Computed values

Formula & Case & Method & Remark & Result \\
\hline
CH$_{3}$CH$_{2}$CH$_{2}$C* dissociation to CH$_{3}$CH$_{2}$CHC* + H* over the Ru/Si-terminated CsCl-type RuSi(110) slab & - & RPBE//rev-vdW-DF2 & not checked against measurements & ΔE of reaction with adsorbates at infinite separation 0.17 eV \\
amorphous SiO2 with 4.1 OH per nm² & reaction O-H* + Ru(EtCp)2 → O-Ru(EtCp)* + EtCpH (Ru(EtCp)2 = bis(ethylcyclopentadienyl)ruthenium) at a full inhibitor layer of butyl(dimethylamino)dimethylsilane (bound by SiMe2(nBu)(NMe2) + H* → SiC6H15* + C2H7N; 2.1 per nm²), 1.45 nm² cell & ωB97M-V//r2SCAN+rVV10 & not checked against measurements; one patch of a glass that a learned potential made; the slab has a lower form & reaction energy from the separated reactants to the adsorbed products 1.44 eV \\